{"compound": "(101) face of α-cristobalite (SiO2) bearing 4.9 single silanols (≡Si–OH) per square nanometre", "system": "reaction O-H* + SnMe(NMe2)3 → O-SnMe(NMe2)2* + HNMe2 (first ligand exchange), slab area 1.63 nm² per cell", "method": "HSE06-D3(BJ)//r2SCAN+rVV10 with a ωB97M-V cluster correction", "remark": "not checked against measurements", "adsorption energy before reaction (negative if bound) [eV]": -1.42, "reaction energy (from the separated reactants to the separated products) [eV]": -1.47, "reaction energy (from the separated reactants to the adsorbed products, before desorption) [eV]": -1.96, "desorption energy of the gaseous product [eV]": 0.49}